Computed values

Within r2SCAN ΔSCF on r2SCAN+rVV10 geometries, a C atom (bonded to 3 H and Si; one of 2 alike) of intact adsorbed SiMe2(NMe2)2 on clean (101) face of TiO2 in the anatase structure (0.86 nm⁻² coverage) (remark: not checked against measurements) is found to have a carbon 1s core-level shift (CLS) vs. the C atom with 3 H and one Si as nearest neighbours in the free SiMe2(NMe2)2 molecule of 0.23 eV, an initial-state component of the C 1s chemical shift with respect to C with one Si and 3 H neighbours in bis(dimethylamino)dimethylsilane vapour of 1.35 eV and a final-state term of the C 1s CLS vs C bonded to 3 H and Si in SiMe2(NMe2)2(g) of -1.12 eV.